Calculated properties

When the gas-phase formation of Cu(CH3O) and HI from CuI and CH3OH by protonolysis is calculated with ωB97X-D3(BJ), the r_Cu–O (new bond in product 1) is 1.79 Å, the Mayer bond order (MBO) of the newly formed Cu–O bond in the first product is 0.86, the q_Hirshfeld(Cu) in product 1 is 0.42 e, the length of the newly formed H–I bond in the second product is 1.61 Å and the BO_Mayer(H–I) of the new bond in product 2 is 0.99.
We ran ωB97X-D3(BJ) on the gas-phase protolysis Cu(acac)2 + CH3OH → Cu(CH3O)(acac) + Hacac (Hacac: acetylacetone (enol), acac: acetylacetonate) and found that its reacting Cu-O bond length in reactant 1 is 1.92 Å, its Mayer bond order of the reacting Cu-O bond in the first reactant is 1.16, its Cu partial charge in the first reactant (Hirshfeld scheme) is 0.65 e, its reacting H-O bond distance in reactant 2 is 0.96 Å and its Mayer bond index for the H-O bond that reacts in the second reactant is 0.98.
When gaseous Cu(acac)(N2) (name: (acetylacetonato)(dinitrogen)copper) is calculated with ωB97X-D3(BJ), the central atom–ligand distance d(Cu–O) is 1.952 Å, the central atom–ligand distance d(Cu–N) is 1.867 Å, the N–Cu–O interatomic angle is 131 degrees and the O–Cu–O valence angle is 98 degrees.
We ran ωB97X-D3(BJ) on gaseous Cu(OAc)⁺ (doublet, cation of: (acetato)copper) and found that its central atom–ligand distance d(Cu–O) is 1.916 Å and its O–Cu–O valence angle is 67 degrees.